First-principles data

At the GGA-PBEsol level, a neutral Zr-on-Al antisite (next to 8 Al, 2 W and 2 Zr) in ZrWAl6 (C2/m) (under +1% of biaxial strain in the (001) plane ({101} on the underlying tetragonal axes), 24-atom cell) shows a mean outward shift of the defect site's first shell of neighbours of 0.048 Å and a largest shift of a host atom of 0.202 Å.
At the GGA-PBEsol level, neutral v_O (site 2 of 3) in ordered Sn0.25Ge0.75O2 (Cmmm) (calculated in a cell of 24 atoms) shows a mean outward shift of the defect site's first shell of neighbours of -0.081 Å and a largest shift of a host atom of 0.319 Å.
At the r²SCAN level, a neutral Be-on-Si antisite in chalcopyrite BeSiN2 (I-42d) (32-atom cell) shows a mean outward shift of the defect site's first shell of neighbours of 0.029 Å and a largest shift of a host atom of 0.048 Å.
At the r²SCAN level, neutral v_O in lithium niobite (LiNbO2) (calculated in a cell of 32 atoms) shows a mean outward shift of the defect site's first shell of neighbours of 0.035 Å and a largest shift of a host atom of 0.075 Å.
According to GGA-PBE, neutral Al_B in BAlAs2 (P-4m2) (calculated in a cell of 32 atoms) has a mean outward shift of the defect site's first shell of neighbours of 0.284 Å and a largest shift of a host atom of 0.287 Å.
According to GGA-PBEsol, neutral Ge_Si (next to 4 Si) in ordered Ge0.25Si0.75 (P-4m2) (calculated in a cell of 32 atoms) has a mean outward shift of the defect site's first shell of neighbours of 0.039 Å and a largest shift of a host atom of 0.039 Å.
At the GGA-PBE level, neutral v_Si in ordered Ge0.5Si0.5O2 (P-421m) (calculated in a cell of 24 atoms) shows a mean outward shift of the defect site's first shell of neighbours of 0.116 Å and a largest shift of a host atom of 0.154 Å.
At the r²SCAN level, neutral Au_Li (next to 4 Ge and 4 Li) in Li2AuGe (F-43m) (calculated in a cell of 32 atoms) shows a mean outward shift of the defect site's first shell of neighbours of 0.000 Å and a largest shift of a host atom of 0.083 Å.